Simulation summary

[r2SCAN] CdF3Na (space group Pnma): K0 = 60 GPa
[r2SCAN] Ga2LaNi (space group Cmmm): K0 = 91 GPa
[r2SCAN] AgAuMg (space group P-3m1): K0 = 91 GPa
[r2SCAN] RuSb2Te (space group Immm): K0 = 95 GPa